Compound; System; Functional; Remark; Domain-wall motion barrier without the defect, for the same wall area [eV]
(Gd_Hf, V_O) defect pair at the 180° domain wall parallel to (100) in the polar orthorhombic Pca2₁ phase of HfO2; reversed tetragonal distortion with in-register polar layers, q = +1, complex at (0, 0, 0) and (0.25, -0.25, 0.25) of the nonpolar parent cell, 3-coordinated O site, 51 Å² of wall per defect, wall motion via oxygen crossing the cation plane; PBEsol on r2SCAN+rVV10 geometries; not checked against measurements; 0.103